| Compound | Symmetry | Functional | Electronic density of states near the Fermi level (within about 0.4 eV) [states/eV per atom] |
|---|---|---|---|
| CuPt5 | Cmmm | PBEsol | 1.067 |
| Pd5Ti3 | P4/mmm | r²SCAN+SOC | 0.698 |